Relaxed structures from a DFT study of interstitial O near the interface of SiO2 on the polar faces of Al0.25Ga0.75N

They can include metastable forms and reference structures, such as a clean host or a free molecule. Learned potentials proposed many of the starting structures, and made any amorphous part.

A periodic cell (Al40Ga118H12N150O147Si66, charge -2), relaxed in HSE06:
533
Lattice="11.0371 11.4701 0 -11.9201 11.4701 0 0.8757 -0.6175 24.9292" pbc="T T T"
N 2.28 8.843 0.39
N -3.003 7.183 0.488
N 4.63 11.098 0.523
N -3.436 18.649 0.496
N 1.849 20.31 0.457
N 0.112 6.433 0.633
N 5.416 7.934 0.635
N -6.865 11.065 0.605
N -2.087 4.156 0.669
N 3.289 5.716 0.663
N -6.068 7.932 0.697
N -2.523 15.619 0.676
N -5.666 16.336 0.686
N 5.788 16.363 0.748
N 2.842 17.187 0.726
N -0.293 17.913 0.716
N 7.771 10.316 0.846
N -1.111 1.138 0.946
N 1.04 3.401 0.865
N -0.718 9.561 0.856
N -3.7 10.315 0.852
N -10.047 11.884 0.88
N 1.435 11.86 0.868
N -1.554 12.597 0.944
N -4.701 13.366 0.877
N 6.777 13.378 0.868
N 0.586 14.853 0.863
N -1.172 21.032 0.858
N -7.802 14.177 0.97
N 3.681 14.168 0.953
Ga -3.456 5.405 1.247
Ga 1.881 7.019 1.204
Ga -1.191 7.708 1.227
Ga -7.396 9.302 1.227
Ga 4.092 9.329 1.151
Ga -3.901 16.871 1.249
Ga -1.647 19.181 1.247
Ga -0.332 4.702 1.329
Al 5.029 6.155 1.325
Ga -4.269 8.509 1.315
Ga 7.174 8.504 1.335
Al 1.067 10.036 1.324
Al -10.438 10.067 1.296
Ga 6.339 11.554 1.347
Ga -8.184 12.333 1.331
Ga 3.301 12.312 1.306
Ga -0.777 16.16 1.342
Ga 1.466 18.502 1.275
Ga -2.476 2.398 1.409
Al -1.991 10.845 1.447
Al 9.471 10.854 1.445
Ga -5.132 11.553 1.363
Ga -2.916 13.86 1.414
Ga 2.337 15.44 1.433
Al 4.568 17.641 1.381
Al 0.59 1.667 1.474
Ga 2.791 4.017 1.465
Al 0.151 13.107 1.469
Ga -6.019 14.645 1.497
Ga 5.457 14.636 1.504
N 1.809 6.977 3.108
N 4.12 9.378 3.061
N -3.462 5.447 3.235
N 5.101 6.117 3.158
N -1.252 7.725 3.202
N -7.388 9.23 3.225
N 1.116 9.958 3.229
N -3.863 16.906 3.234
N -1.664 19.19 3.221
N 0.65 21.456 3.21
N 0.622 1.654 3.333
N -0.343 4.673 3.273
N -4.343 8.484 3.258
N 7.109 8.473 3.273
N -2.041 10.787 3.317
N 9.428 10.793 3.315
N -5.154 11.549 3.308
N 6.34 11.581 3.294
N -8.203 12.337 3.299
N 3.266 12.36 3.279
N 0.182 13.105 3.329
N 8.52 13.878 3.349
N -0.752 16.157 3.286
N 4.55 17.69 3.28
N 1.518 18.487 3.259
N 2.81 4.051 3.39
N -2.95 13.87 3.355
N -6.006 14.65 3.409
N 5.456 14.681 3.414
N 2.355 15.478 3.364
Ga 0.13 6.476 3.834
Ga 1.041 3.467 3.946
Ga -2.1 4.207 3.92
Ga -2.986 7.221 3.886
Al 5.265 7.943 3.903
Al -6.072 7.99 3.864
Al 2.475 8.654 3.897
Ga -0.681 9.489 3.862
Ga -3.825 10.268 3.912
Ga 7.625 10.252 3.913
Ga -6.918 11.028 3.918
Ga 4.565 11.04 3.873
Ga -9.979 11.808 3.88
Ga 1.51 11.767 3.881
Ga -1.601 12.587 3.924
Ga 9.872 12.596 3.92
Ga 3.667 14.132 3.945
Ga 0.582 14.901 3.941
Ga -2.53 15.677 3.925
Al -5.591 16.43 3.893
Al 5.866 16.445 3.917
Al 2.807 17.223 3.909
Ga -0.295 17.951 3.872
Ga -3.452 18.697 3.893
Al 1.928 20.231 3.883
Ga -1.158 20.971 3.86
Al 3.292 5.904 3.953
Ga -4.717 13.336 3.968
Ga 6.761 13.344 3.965
Ga -7.813 14.166 3.951
O 3.666 7.532 4.555
N 0.181 6.45 5.832
N -2.973 7.241 5.84
N -6.076 8.019 5.776
N -0.753 9.524 5.815
N -9.993 11.804 5.829
N 1.468 11.837 5.833
N -5.597 16.435 5.806
N 5.872 16.439 5.814
N 2.785 17.223 5.814
N -0.254 17.919 5.848
N 1.953 20.202 5.812
N -1.152 20.981 5.811
N 0.973 3.426 5.881
N -2.05 4.213 5.869
N 3.204 5.636 5.932
N 5.545 8.048 5.891
N -3.885 10.305 5.869
N 7.633 10.32 5.874
N -6.894 10.996 5.885
N 4.584 10.993 5.859
N -1.622 12.588 5.862
N 9.864 12.584 5.857
N -4.742 13.305 5.907
N 6.736 13.306 5.902
N -7.811 14.09 5.896
N 3.661 14.116 5.887
N 0.542 14.926 5.874
N -2.486 15.684 5.874
N -3.374 18.708 5.85
N 2.284 8.829 5.957
Al -0.298 4.699 6.438
Al 1.955 6.992 6.404
Ga -1.177 7.736 6.43
Al -7.346 9.245 6.441
Al 4.122 9.2 6.408
Ga -2.082 10.786 6.429
Ga 9.421 10.788 6.432
Ga -2.956 13.872 6.449
Ga 8.527 13.866 6.446
Ga 2.33 15.422 6.449
Al -0.75 16.17 6.447
Al 1.48 18.446 6.417
Ga -1.616 19.206 6.447
Ga 0.603 21.497 6.441
Ga 0.596 1.621 6.455
Ga 2.761 3.905 6.493
Ga -3.409 5.46 6.505
Ga 4.992 6.263 6.481
Ga -4.315 8.502 6.485
Ga 7.229 8.516 6.537
Ga 0.99 10.072 6.486
Al 6.306 11.539 6.463
Al -5.173 11.557 6.474
Ga -8.228 12.301 6.472
Ga 3.248 12.289 6.457
Ga 0.154 13.109 6.454
Ga 5.443 14.65 6.479
Ga -6.04 14.665 6.481
Ga -3.858 16.938 6.508
Ga 4.562 17.711 6.494
N -0.311 4.661 8.33
N -0.751 16.139 8.335
N 1.482 18.424 8.326
N 0.628 1.573 8.405
N 2.791 3.881 8.435
N 1.914 6.953 8.352
N -1.229 7.759 8.384
N -7.312 9.219 8.358
N 4.172 9.224 8.362
N -2.08 10.777 8.37
N 9.425 10.77 8.375
N -5.182 11.576 8.373
N 6.306 11.573 8.368
N -8.262 12.342 8.44
N 3.215 12.35 8.428
N 0.179 13.065 8.403
N -2.962 13.858 8.372
N 8.521 13.853 8.369
N -6.07 14.694 8.447
N 5.409 14.693 8.439
N 2.358 15.385 8.389
N -1.65 19.233 8.399
N 0.609 21.552 8.413
N -3.46 5.436 8.461
N 5.058 6.236 8.513
N -4.362 8.476 8.454
N 7.156 8.484 8.506
N 1.011 10.114 8.47
N -3.895 16.912 8.471
N 4.609 17.709 8.493
Ga 0.101 6.459 8.916
Ga 2.368 8.77 8.861
Al 3.664 14.139 8.929
Ga -0.335 17.931 8.928
Ga 1.93 20.225 8.899
Ga 1.014 3.384 9.033
Ga -2.075 4.162 9.005
Ga 3.273 5.668 9.006
Ga -0.761 9.527 9.035
Ga -3.85 10.28 8.986
Ga 7.646 10.286 9.001
Ga -6.929 11.026 9.009
Ga 4.55 11.019 8.998
Al -9.99 11.835 9.007
Al 1.484 11.858 9.007
Ga -1.634 12.574 8.955
Ga 9.851 12.57 8.957
Ga -4.73 13.379 9.013
Ga 6.752 13.37 9.007
Al -7.811 14.135 8.952
Ga 0.575 14.867 9.024
Ga -2.522 15.637 9.012
Ga 2.829 17.146 9.023
Ga -1.172 21 9.044
Ga -2.983 7.229 9.088
Al -6.068 7.998 9.143
Al 5.42 8.001 9.133
Al -5.613 16.421 9.137
Al 5.869 16.413 9.129
Ga -3.41 18.7 9.115
N 0.134 6.488 10.846
N 2.339 8.706 10.836
N -7.838 14.173 10.798
N 3.631 14.179 10.777
N 1.9 20.156 10.843
N -2.057 4.103 10.921
N -3.818 10.288 10.906
N 7.677 10.297 10.92
N -1.64 12.585 10.863
N 9.845 12.585 10.864
N -2.497 15.573 10.929
N -0.297 17.955 10.853
N 0.978 3.306 10.98
N 3.193 5.718 11.015
N -2.967 7.23 11.031
N -0.726 9.563 11.031
N -6.965 11.005 11.004
N 4.519 11.012 10.998
N -9.967 11.843 10.962
N 1.508 11.863 10.961
N -4.676 13.374 10.963
N 6.805 13.378 10.958
N 0.539 14.782 10.972
N 2.753 17.187 11.013
N -1.132 21.039 11.046
Al 1.865 6.957 11.106
N -6.15 8.069 11.135
N 5.338 8.073 11.137
N -5.612 16.392 11.109
N 5.862 16.393 11.095
N -3.39 18.701 11.059
Al 1.422 18.416 11.155
Ga 1.091 10.042 11.361
Ga -8.163 12.431 11.407
Ga 3.321 12.431 11.402
Al 0.53 1.545 11.533
Ga -0.29 4.676 11.507
Ga -2.084 10.834 11.513
Ga 9.411 10.834 11.522
Ga -5.151 11.582 11.514
Ga 6.33 11.583 11.514
Al 0.083 13.019 11.534
Al -2.915 13.836 11.539
Al 8.569 13.837 11.535
Ga -0.735 16.143 11.513
Ga 0.683 21.506 11.466
Ga 2.737 3.891 11.648
Ga -6.101 14.546 11.596
Ga 5.374 14.542 11.577
Ga 2.296 15.352 11.645
Ga -3.327 5.399 11.661
Ga -1.171 7.724 11.719
Ga -4.274 8.534 11.667
Ga 7.205 8.539 11.673
Al -7.549 9.319 11.669
Al 3.936 9.318 11.673
Ga -3.77 16.87 11.676
Ga -1.602 19.201 11.732
Ga 4.962 6.219 11.791
Ga 4.525 17.68 11.791
O -8.695 9.655 13.131
O -6.758 13.517 13.074
O 4.707 13.518 13.055
O 0.243 0.969 13.155
H 2.793 3.757 13.173
O -0.095 5.142 13.244
H -0.968 7.849 13.236
O 2.892 9.613 13.161
O -0.213 12.448 13.154
O -2.622 13.608 13.235
O 8.875 13.617 13.23
H 2.352 15.247 13.17
O -0.535 16.625 13.248
H -1.354 19.332 13.245
O -4.999 11.366 13.281
O 6.489 11.386 13.283
O -2.777 5.261 13.38
O -3.933 8.908 13.433
O 7.55 8.923 13.44
O -3.216 16.726 13.393
O 4.991 6.093 13.628
O 4.543 17.543 13.624
O -2.397 11.049 13.7
O 9.096 11.056 13.69
Si -1.626 12.562 13.931
Si 9.865 12.566 13.928
Si -3.969 10.398 14.017
Si 7.52 10.416 14.016
Si -1.385 5.237 14.184
Si -1.824 16.712 14.193
Si 3.107 9.24 14.748
Si -8.425 9.27 14.722
Si -6.653 13.757 14.676
Si 4.823 13.758 14.658
O 5.985 14.903 14.837
O 2.887 19.166 14.78
O 3.315 7.66 14.86
O -5.512 14.922 14.856
Si 4.199 6.321 15.01
O -7.076 10.081 14.999
Si 3.744 17.811 14.995
O 4.472 10.008 15.066
O -1.278 4.005 15.224
O 3.07 5.17 15.24
O -1.366 6.546 15.176
O -8.144 14.129 15.194
O 3.342 14.173 15.169
O -1.71 15.477 15.227
O 2.6 16.679 15.248
O -1.81 18.021 15.187
O -0.833 1.461 15.465
O -4.511 10.463 15.55
O -1.278 12.93 15.466
O 7.01 10.512 15.556
O -6.21 12.504 15.585
O 5.229 12.494 15.565
O 1.199 3.207 15.687
O 0.761 14.679 15.678
Si 2.735 3.709 15.837
O -9.605 9.557 15.801
O 1.908 9.575 15.802
Si 2.291 15.2 15.826
O -3.676 5.565 15.944
Si -6.04 10.934 15.886
Si 5.47 10.94 15.904
Si -0.371 2.942 15.997
Si -0.808 14.409 15.996
O -4.114 17.033 15.961
Si -4.739 15.521 16.146
Si 6.737 15.522 16.129
O -6.357 6.511 16.349
Si -2.489 6.657 16.311
Si -2.932 18.129 16.325
O 5.141 6.476 16.362
O -2.809 8.251 16.548
O 8.66 8.251 16.563
O -0.543 9.663 16.657
O -1.002 21.143 16.681
O -3.705 14.449 16.768
O 7.76 14.452 16.776
Si 0.997 9.41 17.144
O 5.565 15.7 17.237
Si 0.537 20.877 17.158
O -5.893 15.682 17.276
O 3.005 3.783 17.407
Si -1.982 9.387 17.372
Si 9.477 9.389 17.393
O -6.473 10.597 17.395
O 5.066 10.636 17.426
O 2.565 15.257 17.397
O -0.79 3.041 17.571
O -1.222 14.503 17.571
Si 5.658 5.719 17.727
O -2.862 10.724 17.666
O 8.597 10.722 17.7
Si 5.207 17.205 17.703
O -1.957 6.176 17.763
O -2.393 17.651 17.775
O 1.1 7.959 17.913
O 0.648 19.426 17.921
Si -2.333 2.951 18.102
Si -2.767 14.416 18.098
O -10.013 10.553 18.217
O 1.457 10.563 18.209
O -4.507 6.265 18.528
O 6.98 6.257 18.551
Si 2.718 16.088 18.749
O 3.986 17.102 18.744
Si 3.16 4.614 18.76
O 4.432 5.622 18.762
Si -2.99 5.77 18.944
O -1.568 8.908 18.864
Si -6.487 11.038 18.946
O -2.949 13.044 18.906
O 8.537 13.051 18.917
O -2.023 20.372 18.882
O 1.866 5.562 18.96
Si 5.008 11.056 18.978
Si -3.403 11.507 19.003
Si 8.078 11.518 19.038
O 1.422 17.032 18.951
Si -3.42 17.235 18.958
O -2.819 4.159 19.082
O -7.399 12.371 19.124
O 4.082 12.382 19.145
O -3.246 15.623 19.083
O -4.973 11.451 19.25
Si 1.419 7.085 19.27
O 6.512 11.481 19.315
Si 0.977 18.551 19.273
Si -10.198 11.103 19.743
Si 1.275 11.112 19.734
O 3.404 3.437 19.825
O -6.979 9.743 19.811
O 4.503 9.748 19.812
O 2.962 14.918 19.819
O 2.127 1.181 19.948
O 1.679 12.663 19.942
O 2.65 7.833 19.992
O 2.214 19.296 19.992
Si -8.313 13.329 20.082
Si 3.158 13.341 20.088
Si -1.476 9.836 20.197
Si 10.005 9.832 20.213
O -0.253 10.877 20.163
O 11.231 10.868 20.166
O -2.52 6.497 20.298
O 0.143 6.89 20.276
O -2.776 10.768 20.3
O 8.716 10.777 20.329
O -2.944 17.953 20.316
O -0.285 18.355 20.291
Si -8.172 9.114 20.72
Si 3.304 9.122 20.717
O -9.298 10.269 20.787
O 2.181 10.281 20.772
Si -1.242 7.126 21.073
Si -1.67 18.589 21.089
O -1.365 8.719 21.334
O -1.791 20.183 21.346
O -7.572 13.354 21.506
O 3.886 13.383 21.52
O -6.148 11.205 22.116
O 5.347 11.241 22.083
O -7.836 8.656 22.244
O 3.638 8.675 22.241
O -1.366 6.469 22.579
Si -6.675 12.627 22.611
Si 4.791 12.638 22.609
O -1.776 17.938 22.597
O 6.17 8.643 23.116
O 5.358 4.175 23.189
O -0.011 4.261 23.236
O 1.544 7.317 23.2
O -5.334 8.641 23.18
O 4.915 15.687 23.229
O 2.761 4.726 23.284
O -3.126 15.555 23.338
O -0.429 15.739 23.289
O 2.317 16.186 23.347
O 1.126 18.783 23.256
O -1.279 1.909 23.38
O -2.707 4.093 23.371
O -4.079 6.268 23.4
O -5.472 13.398 23.369
O -1.706 13.381 23.375
O 5.98 13.424 23.381
O -4.492 17.734 23.366
O 1.547 0.873 23.515
O 4.713 6.598 23.482
Si 2.669 8.395 23.538
Ga 6.04 10.381 23.504
O 1.105 12.364 23.533
Ga 1.182 5.565 23.633
O -2.745 8.34 23.556
O 8.756 8.337 23.555
O 1.975 9.881 23.622
Ga -5.461 10.378 23.554
O -1.144 10.351 23.639
O -3.717 10.906 23.586
O 7.788 10.907 23.551
O 4.234 18.092 23.557
Si 2.264 19.852 23.563
Si -2.524 6.757 23.683
O -9.454 9.87 23.677
O 10.351 10.347 23.657
O -7.798 12.139 23.749
O 3.672 12.126 23.734
Ga -4.892 15.18 23.701
Ga 6.572 15.192 23.733
Ga 0.749 17.042 23.695
Si -2.951 18.225 23.688
Si -1.275 3.457 23.782
Si 4.215 5.075 23.802
Si 6.167 7.241 23.8
Si -1.708 14.926 23.788
Ga -0.197 0.595 23.9
Si -5.329 7.24 23.853
Ga -0.637 12.062 23.9
Si 3.763 16.556 23.857
Si -2.613 9.858 24.017
Si 8.872 9.854 24.015
Si 2.266 11.407 24.044
Si -9.202 11.419 24.056
H 1.961 2.763 24.772
H 0.12 9.051 24.767
H -3.86 12.719 24.784
H 7.615 12.733 24.774
H 1.487 14.206 24.769
H -0.354 20.516 24.769
H -6.853 13.607 24.887
H 4.654 13.591 24.871
